Simulation summary

r²SCAN run on Ga2Zn2V5 (#12) finished: V–V nearest-neighbor distance = 2.53 Å, V–Ga nearest-neighbor distance = 2.55 Å, Zn–Ga nearest-neighbor distance = 2.60 Å, V–Zn nearest-neighbor distance = 2.62 Å
r²SCAN run on SnLaOS2 (#129) finished: Re(ε) at 633 nm = 5.1, optical dielectric constant (imaginary part, 633 nm) = 5.2